| Formula | Case | Theory | Remark | Result |
|---|---|---|---|---|
| reaction CO* → C* + O* on Si-terminated tetragonal WSi2(112) precovered with 9.6 CO per nm² | in-plane cell area 1.24 nm² | optB88-vdW//rev-vdW-DF2 | the same calculation in rev-vdW-DF2 missed its lab check on clean surfaces' barriers; the surface itself rearranges; an adsorbed state may be short-lived; the layer has a lower arrangement that the search missed; the search may have missed a lower arrangement of the layer; may include a further rebuilding of the surface; the layer is metastable | activation barrier relative to the adsorbed reactant 0.87 eV |
| the reaction H2* → 2 H* on Rh(211) precovered with 5.6 Cl per nm² | 1.07 nm² cell | rev-vdW-DF2 | this method missed its lab check on clean surfaces' barriers; the top lies below the separated reactants or products | activation barrier relative to the adsorbed reactant -0.01 eV; reverse activation barrier from the separately adsorbed products 0.48 eV; transition-state energy referenced to the vapour-phase reactant -0.28 eV; transition-state energy relative to that on the clean surface, both referenced to the gas phase 0.29 eV |
| the reaction Mo(acac)3* → Mo(acac)2* + acac* on Mo(110) precovered with 9.1 H per nm² | 1.75 nm² cell, acac: acetylacetonate | RPBE//rev-vdW-DF2 | - | activation barrier relative to the adsorbed reactant 0.24 eV; transition-state energy referenced to the vapour-phase reactant -0.37 eV |
| CH$_{3}$CH$_{2}$I* → CH$_{2}$CH$_{2}$I* + H* on Ru(0001) with 1.9 chd per nm² | 1.59 nm² cell, chd: 1,3-cyclohexadiene | r²SCAN+rVV10//rev-vdW-DF2 | the same calculation in rev-vdW-DF2 missed its lab check on clean surfaces' barriers; only an estimate, as no saddle converged; a reactant or product has no intact minimum; further bonds break past the saddle | activation barrier relative to the adsorbed reactant 0.92 eV |